Computed values

We ran DD-PBE0 on interstitial oxygen in amorphous indium gallium zinc oxide (In:Ga:Zn = 5:1:6) (at a site where it rests at charge 0 as a peroxide ion, with O bonded to In at 2.24 Å, In at 2.31 Å, Zn at 2.42 Å, and O bonded to In at 2.20 Å, In at 2.31 Å, In at 2.35 Å) (remark: a learned potential made the glass; not checked against measurements, and a related check on crystals missed; a single hole may be bound too weakly; one site in one model) and found that its transition level below conduction band (0/-1) is 0.30 eV, its transition level below conduction band (-1/-2) is 1.55 eV, its transition level above valence band (0/-1) is 2.62 eV and its transition level above valence band (-1/-2) is 1.37 eV.
When tin impurity at the Σ5 (210)[001] symmetric tilt boundary in fcc iridium (substitutional solute on the Ir site, 3.03 atoms nm⁻²) is calculated with LAK + Landauer transport (remark: the same calculation in r2SCAN missed its lab check on pure metals' clean boundaries; may not be converged), the specific resistance added to the clean boundary's is 0.189 fΩ m², the specific resistance is 0.674 fΩ m², the mean electron reflection probability is 57.6 % and the Landauer conductance per area is 0.8552 ×10¹⁵ S/m².
We ran r2SCAN-D4//ωB97X-D3(BJ) on the gas-phase dissociative electron attachment e⁻ + Et2O → CH3CHOCH2CH3 + H⁻ (parent molecule: diethyl ether) (remark: not checked against measurements) and found that its thermochemical threshold energy at 0 K is 3.09 eV.
When the aqueous oxidation of the Si-Ge bond of SiHF2-GeH3 (a cluster model of SiGe) by HO2⁻ (3 further explicit waters, etchant at 1 mol/L, multistep oxidation) is calculated with LC-ωPBE-D3(BJ)/SMD//B3LYP-D4 (remark: this method missed its lab check; ωB97M-V's barriers for Ge and SiGe are far above those from measured etch rates), the Gibbs energy barrier at 25 °C (largest rise from the reactants or any minimum reached first) is 56.4 kJ/mol and the log10 of the Eyring rate per bond in s⁻¹ (25 °C, 1 mol/L of etchant) is 2.9.
We ran B2GP-PLYP-D3(BJ)//ωB97X-D3(BJ) on the gas-phase dissociative ionization e⁻ + TiCp → Ti + Cp⁺ + 2 e⁻ (remark: not checked against measurements; a ground state's spin is unsure) and found that its thermochemical threshold energy at 0 K is 11.68 eV.
When gadolinium-doped Hf0.5Zr0.5O2 in the polar Pca2_1 phase, Gd on 6.25% of cation sites with compensating V_O on 1.56% of O sites (uniform switching with polar-spacer interchange, (111) film, ε_biax = +1%, one quasirandom Hf15Zr15Gd2O63 cell) is calculated with LDA (remark: the same calculation in r2SCAN+rVV10 missed its lab check; real films switch at far lower fields), the intrinsic coercive field from the path's steepest slope (forward) is 9.1 MV/cm and the intrinsic coercive field from the path's steepest slope (backward) is 5.3 MV/cm.
When Fe on the C site in 4H-silicon carbide (4H, C(k) site, q = 0, Fe relaxes off-site to a geometry resembling Fe_i–V_C, direction-averaged) is calculated with PBEsol (partly with r2SCAN force constants) + T-matrix and Boltzmann transport (remark: the same calculation in r2SCAN missed its lab check; from a small supercell, whose images affect the defect strongly), the lattice thermal conductivity at 300 K (1e17 defects/cm³) is 422 W/(m K), the lattice thermal conductivity at 300 K (1e18 defects/cm³) is 397 W/(m K), the lattice thermal conductivity at 300 K (1e19 defects/cm³) is 292 W/(m K) and the lattice thermal conductivity at 300 K (1e20 defects/cm³) is 140 W/(m K).
When the reaction SiH2I2* → SiHI2* + H* on Si-terminated hexagonal MoSi2(10-11) is calculated with harmonic transition-state theory on r2SCAN+rVV10//rev-vdW-DF2 (remark: the same calculation in rev-vdW-DF2 missed its lab check on barriers; the saddle is mainly another motion than the bond's breaking; further bonds break past the saddle), the log10 of the forward rate constant in s⁻¹ (200 °C) is 10.3, the log10 of the forward rate constant in s⁻¹ (300 °C) is 10.6, the log10 of the forward rate constant in s⁻¹ (400 °C) is 10.8 and the log10 of the reaction probability per collision from the gas (300 °C) is -1.1.
When hydroxyl-terminated monoclinic-phase HfO2(-111) carrying 2.3 singly coordinated and 2.3 bridging OH groups per nm², after 4.6 OH groups per nm² were each replaced by one Br (A = 1.31 nm² per surface cell) is calculated with r2SCAN+rVV10, the mean Bader charge before the modification (surface Hf bonded to 1 Br of the added atoms) is 2.72 e, the mean Bader charge after the modification (surface Hf bonded to 1 Br of the added atoms) is 2.67 e, the mean length of the intact back bonds to O before the modification (surface Hf bonded to 1 Br of the added atoms) is 2.165 Å and the mean length of the intact back bonds to O after the modification (surface Hf bonded to 1 Br of the added atoms) is 2.137 Å.
We ran PBEsol ΔSCF on r2SCAN+rVV10 geometries on an O atom (bonded to C, and to Si of the surface) of intact adsorbed EtCOOH on bare CoSi2(111) slab whose topmost trilayer is Si–Co–Si (adsorption density 0.91 nm⁻²) (remark: not checked against measurements; at best metastable, as a reacted form is lower) and found that its core-level O 1s binding-energy shift (relative to O bonded to C in gaseous EtCOOH, after adding the adsorbate-free surface's work function) is 0.20 eV.
We ran r2SCAN+rVV10 on magnesium-doped Hf0.5Zr0.5O2 in the polar Pca2_1 phase, Mg on 3.12% of cation sites with compensating V_O on 1.56% of O sites ((001) thin film under +2% biaxial strain, one quasirandom Zr16Hf15MgO63 supercell) and found that its effective coordination number of O is 3.3 and its mean bond length of O is 2.145 Å.
When Al on the Ga site in corundum-type gallium(III) oxide (defect charge q = 0, n_def = 1 × 10^20 cm^-3, T = 300 K, RTA solution) is calculated with HSE06 (partly with r2SCAN force constants) + T-matrix and Boltzmann transport (remark: the same calculation in r2SCAN missed its lab check), the phonon frequency (below which 50% of the heat is carried) is 2.6 THz and the phonon mean free path (below which 50% of the heat is carried) is 60 nm.
When wurtzite AlN doped with 33.3% Yb on the cation sites (zero stress, single Al32Yb16N48 SQS, lowest-energy unconstrained switching path found, 48 f.u. reversed) is calculated with r2SCAN (remark: not checked against measurements), the switching barrier is 44.1 meV per formula unit.
When an antiparallel bilayer of HfSe2 on ZrSe2 in AbC CbA stacking (sites labeled bottom to top, uppercase for anions and lowercase for cations, strained to the same lattice parameter) is calculated with LDA (remark: not checked against measurements; rough, as the gap is nearly or fully closed), the energy relative to AbC AcB stacking is 60.81 meV per unit cell, the interlayer spacing between the facing atomic planes is 3.464 Å and the electrostatic potential step (vacuum above minus below) is 62.6 mV.
When the gas-phase dissociative electron attachment e⁻ + allyl → C2H3⁻ + CH2 (parent molecule: allyl radical) is calculated with CCSD(T)//ωB97X-D3(BJ) (remark: not checked against measurements), the thermochemical threshold energy at 0 K is 4.59 eV.
We ran r2SCAN+rVV10 on the reaction HfCl4 → HfCl3* + Cl* (dissociative adsorption) on clean copper (111) surface (lateral cell area of 0.88 nm²) (remark: not checked against measurements) and found that its adsorption energy before reaction (negative if bound) is -1.24 eV, its reaction energy (from the separated reactants to the product) is -1.15 eV and its reaction energy (from the separated reactants to the product, at the best site found) is -1.23 eV.